Relaxed structures from a DFT study of Pd on Zn's site in MgZnSe2 (P-4m2)

They can include metastable forms and reference structures, such as a clean host or a free molecule. Learned potentials proposed many of the starting structures, and made any amorphous part.

A periodic cell (Mg24PdSe48Zn23, charge +2, atomic moments summing to 1.5 μB), relaxed in r2SCAN+rVV10:
96
Lattice="0 8.1612 11.6317 8.1612 -12.2419 0 8.1612 12.2419 0" pbc="T T T"
Se 8.133 -6.1 1.508
Se 4.098 -2.063 1.51
Se 8.164 -2.04 1.5
Se 12.235 -2.04 1.501
Se 8.172 2.041 1.507
Se 12.221 2.041 1.511
Se 4.104 6.141 1.504
Se 8.166 6.12 1.517
Se 12.232 6.122 1.52
Se 8.135 10.182 1.509
Se 8.115 -10.202 1.618
Se 4.115 2.037 1.623
Zn 10.203 -5.979 2.796
Zn 10.198 10.056 2.806
Zn 6.093 -6.1 2.899
Zn 6.146 -2.066 2.887
Zn 10.198 -2.015 2.876
Pd 2.03 2.043 2.943
Zn 10.194 2.042 2.925
Zn 6.143 6.141 2.895
Zn 10.198 6.094 2.896
Zn 6.09 10.178 2.892
Zn 6.243 2.041 2.99
Zn 14.153 2.039 2.988
Se 2.035 -0.08 4.179
Se 2.034 4.166 4.186
Se 6.12 -4.08 4.287
Se 10.198 -4.052 4.279
Se 6.141 -0.023 4.279
Se 10.198 -0.001 4.281
Se 14.258 -0.022 4.285
Se 6.136 4.1 4.291
Se 10.197 4.078 4.3
Se 14.257 4.099 4.292
Se 10.197 8.134 4.298
Se 6.114 8.161 4.287
Mg 8.156 -4.075 5.806
Mg 4.112 0.014 5.789
Mg 8.175 -0.007 5.821
Mg 12.218 -0.008 5.825
Mg 4.106 4.076 5.806
Mg 8.171 4.087 5.838
Mg 12.223 4.084 5.838
Mg 16.286 4.074 5.804
Mg 4.075 8.17 5.807
Mg 8.147 8.162 5.814
Mg 12.248 8.163 5.811
Mg 8.127 12.249 5.799
Se 8.174 -6.121 7.323
Se 8.163 -2.044 7.339
Se 4.068 2.037 7.319
Se 8.164 2.032 7.339
Se 12.23 2.032 7.341
Se 4.058 6.121 7.325
Se 8.158 6.132 7.35
Se 12.241 6.133 7.346
Se 4.071 10.198 7.344
Se 8.167 10.211 7.325
Se 12.23 10.22 7.317
Se 8.167 14.28 7.318
Zn 6.122 -2.02 8.702
Zn 10.196 -2.042 8.721
Zn 6.127 2.041 8.705
Zn 10.198 2.04 8.728
Zn 2.034 6.111 8.728
Zn 6.108 6.121 8.702
Zn 10.201 6.126 8.724
Zn 14.287 6.121 8.704
Zn 6.115 10.211 8.704
Zn 10.2 10.213 8.711
Zn 6.109 14.277 8.703
Zn 10.197 14.281 8.712
Se 6.119 -0.006 10.109
Se 10.198 -0.014 10.116
Se 2.036 4.074 10.092
Se 6.107 4.079 10.074
Se 10.195 4.08 10.093
Se 14.284 4.079 10.072
Se 2.037 8.165 10.108
Se 6.103 8.174 10.098
Se 10.2 8.176 10.09
Se 14.288 8.184 10.091
Se 6.116 12.237 10.106
Se 10.202 12.246 10.093
Mg 8.166 0.034 11.627
Mg 4.078 4.06 11.604
Mg 8.145 4.097 11.592
Mg 12.246 4.097 11.59
Mg 4.069 8.13 11.627
Mg 8.157 8.159 11.61
Mg 12.236 8.161 11.613
Mg 8.164 12.249 11.62
Mg 4.073 12.268 11.626
Mg 12.231 12.251 11.627
Mg 8.151 16.302 11.602
Mg 8.166 20.375 11.623

A periodic cell (Mg24PdSe48Zn23, charge -2), relaxed in r2SCAN+rVV10:
96
Lattice="0 8.1612 11.6317 8.1612 -12.2419 0 8.1612 12.2419 0" pbc="T T T"
Mg 4.064 -4.082 0.01
Mg 8.141 -4.088 0.015
Mg 12.239 -4.089 0.018
Mg 0.032 0.001 0.045
Mg 8.101 0.016 0.011
Mg 12.247 0.011 0.017
Mg 8.151 8.153 0.015
Mg 8.331 -8.241 0.118
Mg 3.973 0.037 0.069
Mg 3.893 4.012 0.118
Se 4.455 2.017 1.447
Se 7.85 -10.252 1.456
Se 8.159 -6.106 1.538
Se 4.063 -2.062 1.537
Se 8.157 -2.028 1.533
Se 12.24 -2.032 1.539
Se 8.215 2.042 1.55
Se 12.206 2.044 1.548
Se 4.05 6.139 1.548
Se 8.149 6.099 1.531
Se 12.219 6.104 1.527
Se 8.172 10.17 1.547
Pd 2.075 2.258 1.881
Zn 6.113 -6.134 2.899
Zn 6.103 -2.027 2.909
Zn 10.198 -2.028 2.924
Zn 10.212 2.038 2.933
Zn 6.092 6.106 2.907
Zn 10.185 6.114 2.922
Zn 6.135 10.209 2.921
Zn 10.179 -6.162 2.997
Zn 6.235 2.044 3.014
Zn 14.203 2.038 2.995
Zn 10.208 10.259 3.004
Se 2.048 0.085 4.194
Se 2.025 3.999 4.176
Se 6.099 -4.085 4.293
Se 10.186 -4.049 4.314
Se 6.139 -0.03 4.349
Se 10.205 0.002 4.326
Se 6.113 4.11 4.344
Se 10.185 4.08 4.318
Se 14.26 4.106 4.332
Se 10.187 8.138 4.316
Se 6.114 8.154 4.303
Se 6.113 12.213 4.347
Mg 0.078 4.07 5.744
Mg 3.966 4.061 5.746
Mg 8.139 -4.095 5.824
Mg 3.991 -0.012 5.759
Mg 8.142 4.113 5.847
Mg 12.229 4.106 5.839
Mg 4.068 8.142 5.827
Mg 8.149 8.186 5.84
Mg 12.227 8.182 5.838
Mg 8.262 12.235 5.756
Mg 8.165 -0.019 5.862
Mg 12.247 -0.023 5.859
Se 8.133 -6.15 7.327
Se 4.075 2.03 7.325
Se 8.138 2.058 7.34
Se 12.254 2.056 7.335
Se 4.067 6.086 7.328
Se 8.16 14.277 7.321
Se 8.138 -2.066 7.365
Se 8.151 6.144 7.372
Se 12.213 6.138 7.367
Se 4.083 10.174 7.363
Se 8.137 10.223 7.368
Se 12.248 10.217 7.37
Zn 10.191 -2.067 8.726
Zn 6.091 2.01 8.738
Zn 10.197 2.065 8.691
Zn 2.02 6.101 8.697
Zn 6.087 6.13 8.739
Zn 14.273 6.122 8.733
Zn 10.191 10.211 8.724
Zn 6.144 14.253 8.73
Zn 10.196 14.268 8.7
Zn 6.113 -2.022 8.792
Zn 10.182 6.143 8.759
Zn 6.109 10.217 8.791
Se 10.192 0.027 10.012
Se 2.026 4.064 10.104
Se 6.108 4.076 10.11
Se 10.191 4.087 10.116
Se 14.273 4.073 10.107
Se 2.014 8.122 10.074
Se 6.059 8.138 10.127
Se 14.284 8.135 10.12
Se 10.18 8.179 10.14
Se 10.192 12.243 10.126
Se 6.026 12.265 10.149
Se 6.197 0.021 10.156
Mg 8.104 12.222 11.622
Mg 12.276 12.224 11.623

A periodic cell (Mg24PdSe48Zn23, charge -1, atomic moments summing to 0.8 μB), relaxed in r2SCAN+rVV10:
96
Lattice="0 8.1612 11.6317 8.1612 -12.2419 0 8.1612 12.2419 0" pbc="T T T"
Mg 8.139 -8.162 0.041
Mg 16.298 0.011 0.045
Mg 4.089 4.082 0.046
Mg 4.083 0.016 0.053
Se 7.909 -10.191 1.504
Se 8.147 -6.086 1.525
Se 4.078 -2.065 1.529
Se 8.159 -2.024 1.512
Se 12.238 -2.026 1.514
Se 8.221 2.047 1.51
Se 12.177 2.046 1.51
Se 4.328 2.055 1.507
Se 8.156 6.111 1.518
Se 12.229 6.112 1.521
Se 4.08 6.154 1.53
Se 8.153 10.177 1.528
Pd 2.035 2.099 2.424
Zn 6.11 -6.122 2.908
Zn 10.189 -6.095 2.937
Zn 6.119 -2.033 2.906
Zn 10.198 -2.012 2.897
Zn 6.245 2.042 2.946
Zn 10.201 2.036 2.925
Zn 14.158 2.04 2.946
Zn 6.117 6.119 2.907
Zn 10.192 6.097 2.909
Zn 6.118 10.208 2.908
Zn 10.196 10.199 2.952
Se 2.036 0.016 4.181
Se 2.03 4.08 4.161
Se 6.114 -4.077 4.296
Se 10.193 -4.027 4.293
Se 6.148 -0.01 4.312
Se 10.202 0.005 4.311
Se 14.252 -0.011 4.313
Se 6.138 4.096 4.31
Se 10.191 4.07 4.306
Se 14.247 4.092 4.31
Se 10.189 8.117 4.296
Se 6.109 8.164 4.296
Mg 4.016 0.002 5.731
Mg 0.051 4.081 5.73
Mg 4.009 4.081 5.724
Mg 8.22 12.24 5.738
Mg 8.156 -4.082 5.824
Mg 8.166 -0.017 5.843
Mg 12.235 -0.02 5.846
Mg 8.157 4.088 5.837
Mg 12.223 4.084 5.835
Mg 4.065 8.163 5.821
Mg 8.152 8.172 5.82
Mg 12.227 8.172 5.817
Se 8.164 -6.138 7.327
Se 4.066 2.049 7.286
Se 8.167 2.039 7.349
Se 4.058 6.105 7.32
Se 8.159 6.129 7.347
Se 12.229 6.127 7.345
Se 8.147 10.221 7.333
Se 12.243 10.223 7.328
Se 8.162 14.289 7.291
Se 8.168 -2.052 7.368
Se 12.227 2.037 7.351
Se 4.066 10.188 7.372
Zn 6.11 -2.034 8.729
Zn 6.088 2.044 8.683
Zn 10.196 2.024 8.749
Zn 2.034 6.131 8.73
Zn 6.096 6.124 8.699
Zn 10.196 6.128 8.728
Zn 14.286 6.12 8.706
Zn 6.121 10.203 8.739
Zn 10.197 10.216 8.698
Zn 6.141 14.284 8.691
Zn 10.197 14.29 8.678
Zn 10.197 -2.049 8.768
Se 6.117 0.023 10.084
Se 10.197 -0.005 10.144
Se 2.031 4.073 10.094
Se 6.104 4.081 10.08
Se 10.194 4.086 10.108
Se 14.278 4.079 10.086
Se 6.102 8.146 10.096
Se 2.033 8.154 10.146
Se 10.194 8.174 10.095
Se 14.279 8.151 10.092
Se 6.113 12.263 10.09
Se 10.198 12.258 10.083
Mg 4.071 4.077 11.624
Mg 8.137 4.091 11.62
Mg 12.245 4.089 11.626
Mg 8.145 8.171 11.616
Mg 12.239 8.17 11.618
Mg 8.156 12.245 11.612
Mg 12.239 12.244 11.612
Mg 8.152 16.319 11.625

A periodic cell (Mg24PdSe48Zn23, charge +1, atomic moments summing to 2.2 μB), relaxed in r2SCAN+rVV10:
96
Lattice="0 8.1612 11.6317 8.1612 -12.2419 0 8.1612 12.2419 0" pbc="T T T"
Se 8.14 -10.197 1.516
Se 8.158 -6.109 1.523
Se 4.087 -2.044 1.521
Se 8.159 -2.038 1.527
Se 12.242 -2.037 1.527
Se 4.099 2.041 1.53
Se 8.161 2.04 1.517
Se 12.244 2.044 1.518
Se 4.088 6.132 1.521
Se 8.159 6.125 1.526
Se 12.241 6.126 1.527
Se 8.156 10.198 1.516
Zn 6.113 -6.112 2.904
Zn 10.204 -6.061 2.86
Zn 6.128 -2.047 2.907
Zn 10.201 -2.032 2.898
Pd 2.036 2.041 2.926
Zn 6.17 2.044 2.942
Zn 10.202 2.04 2.91
Zn 14.24 2.042 2.937
Zn 6.129 6.131 2.907
Zn 10.2 6.118 2.9
Zn 10.201 10.147 2.853
Zn 6.116 10.197 2.902
Se 6.12 -4.08 4.285
Se 10.199 -4.074 4.291
Se 2.039 -0.046 4.287
Se 6.126 0 4.286
Se 10.201 0 4.287
Se 14.278 -0.001 4.287
Se 2.038 4.128 4.289
Se 6.128 4.087 4.289
Se 10.202 4.083 4.287
Se 14.276 4.085 4.285
Se 6.121 8.166 4.283
Se 10.198 8.162 4.29
Mg 8.153 -4.078 5.815
Mg 4.109 0.005 5.828
Mg 8.169 0 5.825
Mg 12.232 -0.001 5.823
Mg 4.11 4.078 5.83
Mg 8.17 4.089 5.828
Mg 12.233 4.089 5.826
Mg 16.288 4.077 5.835
Mg 4.086 8.164 5.811
Mg 8.153 8.161 5.815
Mg 12.245 8.161 5.813
Mg 8.128 12.245 5.835
Se 8.171 -6.118 7.341
Se 8.164 -2.043 7.342
Se 4.067 2.039 7.338
Se 8.156 2.042 7.345
Se 12.251 2.042 7.343
Se 4.07 6.125 7.336
Se 8.161 6.131 7.35
Se 12.242 6.13 7.349
Se 4.084 10.198 7.34
Se 8.166 10.199 7.338
Se 12.231 10.203 7.334
Se 8.169 14.282 7.342
Zn 6.12 -2.036 8.706
Zn 10.205 -2.036 8.71
Zn 6.117 2.039 8.72
Zn 10.204 2.042 8.713
Zn 2.042 6.121 8.725
Zn 6.116 6.122 8.716
Zn 10.202 6.119 8.727
Zn 14.285 6.122 8.72
Zn 6.12 10.202 8.718
Zn 10.2 10.204 8.723
Zn 6.122 14.279 8.728
Zn 10.2 14.282 8.735
Se 6.12 -0.009 10.103
Se 10.204 -0.003 10.101
Se 2.04 4.085 10.103
Se 6.119 4.081 10.092
Se 10.2 4.073 10.1
Se 14.28 4.081 10.096
Se 2.043 8.173 10.098
Se 6.117 8.167 10.104
Se 10.204 8.166 10.098
Se 14.282 8.175 10.097
Se 6.12 12.234 10.112
Se 10.203 12.24 10.103
Mg 8.17 0.039 11.605
Mg 4.083 4.072 11.617
Mg 8.157 4.096 11.617
Mg 12.241 4.096 11.619
Mg 0.007 8.134 11.603
Mg 4.072 8.135 11.611
Mg 8.165 8.156 11.624
Mg 12.239 8.159 11.627
Mg 8.165 12.249 11.63
Mg 4.072 12.275 11.614
Mg 12.239 12.251 11.63
Mg 8.156 16.313 11.616

A periodic cell (Mg24PdSe48Zn23, atomic moments summing to 1.5 μB), relaxed in r2SCAN+rVV10:
96
Lattice="0 8.1612 11.6317 8.1612 -12.2419 0 8.1612 12.2419 0" pbc="T T T"
Mg 8.142 -8.181 0.03
Mg 4.075 -4.072 0.006
Mg 8.152 -4.085 0.001
Mg 4.099 0.013 0.022
Mg 16.297 0.001 0.019
Mg 4.113 4.077 0.013
Mg 8.158 8.162 -0.001
Se 8.158 -6.126 1.533
Se 4.077 -2.035 1.535
Se 8.158 -2.041 1.523
Se 12.24 -2.035 1.526
Se 4.282 2.046 1.545
Se 8.226 2.043 1.513
Se 12.196 2.045 1.515
Se 4.088 6.125 1.526
Se 8.165 6.121 1.527
Se 12.242 6.125 1.529
Se 8.151 10.198 1.534
Se 7.979 -10.215 1.559
Pd 2.051 2.043 2.671
Zn 6.117 -6.121 2.914
Zn 10.206 -6.126 2.897
Zn 6.122 -2.037 2.91
Zn 10.198 -2.041 2.904
Zn 6.257 2.046 2.946
Zn 10.211 2.037 2.93
Zn 6.127 6.121 2.909
Zn 10.203 6.12 2.91
Zn 6.112 10.202 2.919
Zn 10.196 10.209 2.91
Zn 14.162 2.036 2.95
Se 2.03 0.039 4.245
Se 2.049 4.048 4.242
Se 6.125 -4.078 4.293
Se 10.202 -4.089 4.287
Se 6.143 -0.005 4.301
Se 10.193 -0.01 4.302
Se 14.244 -0.007 4.313
Se 6.15 4.09 4.305
Se 10.203 4.083 4.3
Se 14.259 4.088 4.306
Se 6.116 8.16 4.295
Se 10.2 8.169 4.292
Mg 8.167 -8.169 5.781
Mg 8.163 -4.083 5.817
Mg 4.076 0.029 5.779
Mg 8.162 -0.012 5.838
Mg 12.214 -0.018 5.848
Mg 4.084 4.071 5.787
Mg 8.175 4.082 5.841
Mg 12.229 4.083 5.839
Mg 4.076 8.158 5.822
Mg 8.157 8.164 5.819
Mg 12.244 8.168 5.816
Mg 8.15 12.26 5.792
Se 8.176 -6.129 7.332
Se 4.087 2.047 7.329
Se 4.068 6.11 7.336
Se 8.165 6.126 7.35
Se 12.238 6.13 7.345
Se 8.162 10.217 7.328
Se 12.245 10.225 7.316
Se 8.167 14.294 7.325
Se 8.17 -2.052 7.355
Se 8.168 2.032 7.357
Se 12.228 2.034 7.356
Se 4.068 10.186 7.366
Zn 6.117 -2.036 8.715
Zn 6.119 2.038 8.723
Zn 2.041 6.128 8.74
Zn 6.114 6.113 8.715
Zn 10.202 6.124 8.731
Zn 14.289 6.12 8.707
Zn 6.125 10.199 8.727
Zn 10.207 10.213 8.703
Zn 6.127 14.288 8.706
Zn 10.208 14.295 8.705
Zn 10.196 -2.049 8.754
Zn 10.196 2.023 8.755
Se 6.122 -0.003 10.102
Se 2.039 4.082 10.108
Se 6.113 4.078 10.106
Se 10.198 4.08 10.114
Se 14.284 4.083 10.095
Se 2.037 8.162 10.146
Se 6.12 8.152 10.098
Se 10.204 8.174 10.094
Se 14.281 8.16 10.09
Se 6.135 12.251 10.093
Se 10.211 12.254 10.085
Se 10.201 -0.019 10.151
Mg 12.245 4.087 11.629
Mg 8.164 8.161 11.624
Mg 12.24 8.164 11.624
Mg 8.177 12.248 11.621
Mg 12.241 12.251 11.627

A periodic cell (Mg24PdSe48Zn23, charge -2), relaxed in r2SCAN+rVV10:
96
Lattice="0 8.1612 11.6317 8.1612 -12.2419 0 8.1612 12.2419 0" pbc="T T T"
Mg 4.056 -4.064 0.008
Mg 8.134 -4.079 0.017
Mg 12.237 -4.079 0.024
Mg 8.06 0.024 0.006
Mg 12.25 0.017 0.016
Mg 8.117 4.068 0.001
Mg 8.147 8.164 0.015
Mg 8.246 -8.207 0.072
Mg 0.087 0.037 0.08
Mg 3.991 4.062 0.059
Mg 3.831 0.106 0.159
Se 7.863 -10.205 1.464
Se 8.156 -6.104 1.537
Se 4.052 -2.05 1.542
Se 8.15 -2.021 1.533
Se 12.236 -2.024 1.543
Se 4.486 2.096 1.451
Se 4.048 6.146 1.549
Se 8.144 6.108 1.535
Se 12.212 6.116 1.525
Se 8.218 2.046 1.555
Se 12.207 2.051 1.551
Se 8.168 10.179 1.551
Pd 2.106 1.928 1.878
Zn 6.107 -6.125 2.894
Zn 6.094 -2.022 2.903
Zn 10.191 -2.031 2.924
Zn 10.213 2.041 2.937
Zn 6.09 6.11 2.917
Zn 10.181 6.113 2.927
Zn 6.133 10.213 2.922
Zn 10.176 -6.176 3.001
Zn 6.247 2.046 3.034
Zn 14.206 2.036 2.996
Zn 10.2 10.245 3.006
Se 2.042 0.074 4.196
Se 2.017 3.985 4.169
Se 6.097 -4.079 4.292
Se 10.181 -4.055 4.31
Se 10.2 0.003 4.326
Se 10.178 4.082 4.327
Se 14.243 4.11 4.329
Se 10.182 8.132 4.324
Se 6.109 8.161 4.308
Se 6.115 12.218 4.349
Se 6.129 -0.028 4.352
Se 6.121 4.119 4.359
Mg 0.071 4.079 5.73
Mg 3.957 4.066 5.737
Mg 8.137 -4.087 5.824
Mg 3.984 -0.016 5.768
Mg 12.221 4.116 5.848
Mg 4.06 8.149 5.829
Mg 8.144 8.183 5.847
Mg 12.225 8.181 5.837
Mg 8.258 12.23 5.765
Mg 8.159 -0.013 5.859
Mg 12.244 -0.015 5.857
Mg 8.141 4.123 5.869
Se 8.119 -6.148 7.316
Se 4.066 2.036 7.318
Se 12.242 2.059 7.341
Se 4.062 6.088 7.319
Se 8.164 14.287 7.308
Se 8.134 -2.056 7.365
Se 8.143 2.057 7.351
Se 12.209 6.147 7.376
Se 8.138 6.154 7.393
Se 4.076 10.184 7.363
Se 8.131 10.216 7.377
Se 12.241 10.209 7.376
Zn 10.187 -2.056 8.73
Zn 6.08 2.028 8.726
Zn 10.195 2.054 8.715
Zn 2.011 6.094 8.678
Zn 14.272 6.136 8.743
Zn 10.184 10.203 8.736
Zn 6.148 14.275 8.708
Zn 10.192 14.275 8.699
Zn 6.109 -2.046 8.792
Zn 6.064 6.157 8.756
Zn 10.177 6.151 8.766
Zn 6.099 10.18 8.798
Se 1.997 8.115 10.035
Se 6.157 0.024 10.129
Se 10.192 0.019 10.057
Se 2.019 4.069 10.1
Se 6.1 4.083 10.109
Se 10.188 4.089 10.122
Se 14.269 4.078 10.108
Se 14.307 8.137 10.146
Se 10.189 12.247 10.122
Se 6.071 12.272 10.111
Se 5.981 8.141 10.174
Se 10.165 8.181 10.159
Mg 12.26 12.232 11.629

A periodic cell (Mg24PdSe48Zn23, charge -2), relaxed in r2SCAN+rVV10:
96
Lattice="0 8.1612 11.6317 8.1612 -12.2419 0 8.1612 12.2419 0" pbc="T T T"
Mg 4.042 -4.068 0.016
Mg 8.115 -4.086 0.025
Mg 12.221 -4.062 0.019
Mg 8.079 0.013 0.021
Mg 12.273 0.029 0.027
Mg 4.027 4.087 0.027
Mg 8.136 4.079 0.005
Mg 12.288 4.072 0.017
Mg 8.129 8.168 0.013
Mg 8.329 -8.254 0.146
Mg 0.139 0.059 0.136
Mg 3.9 0.066 0.104
Se 7.632 -10.217 1.456
Se 8.126 -2.031 1.546
Se 4.276 2.088 1.458
Se 8.131 6.119 1.54
Se 12.213 6.123 1.541
Se 4.038 6.151 1.543
Se 8.148 -6.11 1.553
Se 4.034 -2.045 1.55
Se 12.218 -2.02 1.551
Se 8.118 2.05 1.55
Se 12.122 2.052 1.575
Se 8.152 10.175 1.563
Pd 1.86 1.968 1.849
Zn 6.102 -6.131 2.918
Zn 6.07 -2.019 2.924
Zn 10.169 -2.023 2.933
Zn 10.114 2.047 2.936
Zn 6.073 6.116 2.918
Zn 10.17 6.12 2.931
Zn 6.111 10.217 2.927
Zn 10.169 -6.177 3.004
Zn 6.109 2.048 2.985
Zn 10.178 10.249 3.016
Zn 14.075 2.036 3.089
Se 2.012 0.075 4.207
Se 1.999 3.983 4.174
Se 6.086 -4.074 4.306
Se 10.173 -4.054 4.309
Se 6.082 -0.011 4.345
Se 10.157 0.008 4.333
Se 6.086 4.109 4.339
Se 10.147 4.091 4.33
Se 10.179 8.137 4.329
Se 6.099 8.162 4.312
Se 14.234 -0.041 4.389
Se 14.214 4.124 4.374
Mg 0.056 4.077 5.743
Mg 3.943 4.062 5.745
Mg 8.131 -4.082 5.829
Mg 3.955 -0.018 5.782
Mg 4.05 8.146 5.829
Mg 8.136 8.178 5.845
Mg 8.231 12.229 5.78
Mg 8.116 -0.001 5.859
Mg 12.189 -0.015 5.877
Mg 8.108 4.12 5.86
Mg 12.178 4.127 5.869
Mg 12.217 8.184 5.852
Se 8.114 -6.145 7.321
Se 4.059 2.033 7.327
Se 12.225 2.063 7.349
Se 4.051 6.085 7.323
Se 8.16 14.285 7.319
Se 8.132 -2.049 7.365
Se 8.123 2.064 7.352
Se 8.122 6.152 7.392
Se 12.19 6.158 7.395
Se 4.063 10.176 7.369
Se 8.137 10.211 7.38
Se 12.242 10.215 7.388
Zn 10.178 -2.052 8.743
Zn 6.072 2.011 8.748
Zn 10.173 2.066 8.718
Zn 2.002 6.094 8.686
Zn 14.264 6.154 8.747
Zn 10.187 10.202 8.746
Zn 6.134 14.283 8.707
Zn 10.191 14.268 8.712
Zn 6.115 -2.039 8.809
Zn 6.055 6.147 8.755
Zn 10.154 6.16 8.784
Zn 6.096 10.185 8.777
Se 2.009 8.116 10.046
Se 10.206 0.027 10.059
Se 6.081 4.082 10.117
Se 10.166 4.095 10.132
Se 14.255 4.083 10.106
Se 10.208 12.243 10.137
Se 6.097 12.267 10.108
Se 10.168 16.31 10.107
Se 6.2 0.021 10.162
Se 6.016 8.149 10.161
Se 14.339 8.142 10.162
Se 10.175 8.186 10.175

A periodic cell (Mg12PdSe24Zn11, charge -2), relaxed in r2SCAN+rVV10 with forces of up to 0.20 eV/Å left:
48
Lattice="-4.0806 -8.1612 -5.8158 4.0806 -8.1612 5.8158 -8.1612 4.0806 5.8158" pbc="T T T"
Mg -4.117 -8.129 -5.77
Zn -6.19 -6.118 -2.967
Zn -2.029 -10.153 -2.823
Se -2.05 -12.252 -1.525
Se -6.129 -8.157 -1.513
Se -2.034 -8.151 -1.53
Se -6.175 -4.103 -1.525
Se -2.053 -4.096 -1.542
Mg -4.061 -4.063 -0.067
Mg -0.017 -12.27 0.048
Mg -4.026 -8.166 -0.045
Mg -0.048 -8.186 -0.033
Mg -8.16 -8.149 0.007
Mg -0.068 -4.058 -0.041
Mg -8.198 -4.045 0.053
Se -0.172 -14.281 1.476
Se -4.118 -10.203 1.525
Se -0.021 -10.196 1.542
Se -8.163 -6.128 1.538
Se -4.096 -6.109 1.5
Se 0.004 -6.117 1.496
Se -7.957 -2.031 1.46
Se -4.005 -2.039 1.517
Se 0.048 -2.048 1.529
Pd -10.175 -2.06 2.598
Zn -6.139 -10.206 2.931
Zn -2.065 -10.227 2.915
Zn -6.121 -6.112 2.903
Zn -2.042 -6.122 2.86
Zn 2.018 -6.116 2.91
Zn -6.049 -2.031 2.878
Zn -1.978 -2.011 2.895
Zn 1.99 -10.245 2.999
Se -6.158 -12.246 4.307
Se -6.143 -8.155 4.293
Se -2.082 -8.143 4.26
Se 2.01 -8.139 4.288
Se -6.107 -4.081 4.3
Se -2.04 -4.08 4.27
Se -6.12 0.004 4.312
Mg -0.041 -8.165 5.8
Mg -4.076 -4.093 5.814
Mg -0.005 -4.089 5.813
Mg -4.112 -8.187 5.858
Se -4.148 -6.109 7.348
Se -0.118 -6.128 7.335
Se -4.09 -2.044 7.337
Zn -2.129 -6.126 8.738

A periodic cell (Mg12PdSe24Zn11, charge +2, net moment 2 μB), relaxed in HSE06 with forces of up to 0.11 eV/Å left:
48
Lattice="-4.0806 -8.1612 -5.8158 4.0806 -8.1612 5.8158 -8.1612 4.0806 5.8158" pbc="T T T"
Zn -6.294 -6.104 -2.758
Se -2.076 -8.199 -1.726
Se -2.071 -4.041 -1.718
Se -2.037 -12.265 -1.5
Se -6.138 -8.201 -1.537
Se -6.163 -4.025 -1.483
Mg -4.099 -12.222 0.001
Mg -8.142 -8.192 0.036
Mg -4.116 -8.15 -0.022
Mg -12.23 -4.093 0.014
Mg -4.109 -4.127 -0.02
Mg -8.18 -4.098 0.071
Se -4.082 -10.177 1.5
Se -0.056 -10.154 1.479
Se -8.109 -6.147 1.539
Se -4.056 -6.139 1.5
Se -0.021 -6.135 1.485
Se -4.052 -2.066 1.469
Se -0.028 -2.088 1.46
Se -0.088 -14.264 1.68
Se -8.093 -2.026 1.698
Zn -10.201 -6.282 2.769
Pd -10.215 -2.039 2.838
Zn -6.106 -10.189 2.92
Zn -2.077 -10.163 2.908
Zn -6.067 -6.159 2.928
Zn -2.037 -6.133 2.913
Zn -2.03 -2.08 2.897
Zn -5.929 -2.055 3.029
Se -6.099 -8.178 4.342
Se -2.063 -8.163 4.325
Se 2.038 -8.134 4.322
Se -6.087 -4.114 4.305
Se -2.035 -4.095 4.28
Se -6.087 0.013 4.304
Se -6.105 -12.202 4.351
Mg -8.158 -4.048 5.743
Mg -8.157 -0.053 5.75
Mg -8.142 -8.125 5.819
Mg -0.02 -8.145 5.825
Mg -4.043 -4.067 5.828
Mg -4.081 -8.111 5.86
Se -0.019 -6.1 7.342
Se -4.048 -6.088 7.369
Se -4.07 -2.052 7.369
Zn -6.146 -5.958 8.592
Zn -6.134 -2.043 8.682
Zn -2.029 -6.079 8.782

A periodic cell (Mg12PdSe24Zn11, charge +1, net moment 3 μB), relaxed in HSE06:
48
Lattice="-4.0806 -8.1612 -5.8158 4.0806 -8.1612 5.8158 -8.1612 4.0806 5.8158" pbc="T T T"
Zn -6.169 -6.116 -2.859
Pd -2.045 -6.121 -2.901
Se -2.038 -12.245 -1.518
Se -6.124 -8.171 -1.527
Se -2.051 -8.192 -1.549
Se -6.129 -4.064 -1.512
Se -2.05 -4.049 -1.549
Mg -4.115 -8.155 0.015
Mg -8.175 -4.103 -0.001
Mg -4.11 -4.096 0.018
Se -0.02 -14.275 1.537
Se -4.079 -10.198 1.515
Se -0.019 -10.193 1.511
Se -8.147 -6.126 1.521
Se -4.072 -6.126 1.523
Se -0.008 -6.124 1.52
Se -8.146 -2.036 1.547
Se -4.084 -2.045 1.513
Se -0.017 -2.048 1.505
Zn -10.203 -6.179 2.843
Zn -6.119 -10.199 2.9
Zn -2.056 -10.186 2.912
Zn -6.108 -6.128 2.912
Zn -2.04 -6.124 2.919
Zn -2.046 -2.054 2.912
Zn -6.07 -2.042 2.961
Se -6.116 -12.232 4.296
Se -6.114 -8.167 4.293
Se -2.047 -8.163 4.309
Se 2.038 -8.156 4.305
Se -6.116 -4.091 4.298
Se -2.04 -4.083 4.294
Se -6.116 0.008 4.299
Mg -0.008 -8.157 5.822
Mg -8.144 -8.129 5.794
Mg -4.091 -8.127 5.812
Mg -8.14 -4.065 5.815
Mg -4.071 -4.074 5.818
Mg -0.006 -4.073 5.814
Mg -8.14 -0.019 5.818
Mg -4.075 -0.008 5.822
Mg -8.146 4.058 5.798
Se -4.067 -6.111 7.343
Se 0.005 -6.113 7.334
Se -4.081 -2.041 7.34
Zn -6.125 -6.06 8.664
Zn -2.028 -6.112 8.732
Zn -6.119 -2.041 8.71
